{"formula": "Rb₂P₂MnS₆", "sg": "P2₁/c", "xc": "GAM", "calculated bandgap energy [eV]": 1.98}
{"formula": "TiCo", "sg": "Pnma", "case": "(100) surface, 7.8 Å film", "xc": "MEAM (force field)", "surface energy per unit area [J m-2]": 2.66}